Q: What does DFT (PBE) give for neutral v<sub>N</sub> (site 1 of 7) in Hf<sub>7</sub>ZrCN<sub>7</sub> (P1) (32-atom simulation cell, with respect to the elemental phases) (remark: doubtful: it includes the strain energy of another functional's geometry)?
A: The formation energy E<sub>f</sub> is 3.3 eV.

Q: What does DFT (PBEsol) give for the (110) PdF<sub>4</sub> surface (I4<sub>1</sub>md) (9.3 Å thick)?
A: The work function is 8.5 eV.

Task: estimate the DFT (PBE) result for SnGe2SeTe2 (P3m1).
Answer: directional harmonic mean hole mass ⟨1/m<sub>h</sub>*⟩⁻¹ 0.086 m₀

Q: What does DFT (PBE) give for a neutral N vacancy (next to 6 Nb) in TaNb3N4 (P-6m2) (32-atom cell, from the pure elements) (remark: doubtful: it includes the strain energy of another functional's geometry)?
A: The formation energy E<sub>f</sub> is 2.8 eV.

Task: estimate the DFT (PBEsol) result for the (110) surface of zinc-blende AlP (F-43m) (3.9 Å film) (remark: doubtful: it includes the strain energy of another functional's geometry).
Answer: surface energy 0.8 J/m²

Task: estimate the PBEsol+D3 result for MgZn4S4Se (R3m).
Answer: m<sub>e</sub>* 0.17 m₀

Q: What does DFT (PBE) give for the (001) GaHg surface (P2<sub>1</sub>3) (5.7 Å thick)?
A: The surface energy is 0.2 J/m².

Q: What does PBE+D3(BJ) give for a two-dimensional crystal of HfZrSe<sub>2</sub>Te<sub>2</sub> (P2/m) (1-layer) (remark: doubtful)?
A: The electronic DOS in a window of about ±0.2 eV centered on the Fermi energy is 0.185 states/eV per atom.